Calculated properties

## W (Im3̄m, #229), osmium diffusing by the vacancy mechanism, replacing tungsten, with a tungsten-site vacancy as its partner
r2SCAN results
Bader charge of Os (at the transition state): -1.18 e
magnetic moment of Os (at the transition state): 0 μB
relaxation volume (at the transition state): -6.5 Å³
shortest Os-W distance (at the transition state): 2.66 Å